First-principles data

We ran SevenNet-0 (machine-learned potential) on Ta5Mo4Ni (P4/mmm) and found that its bulk modulus K is 228 GPa.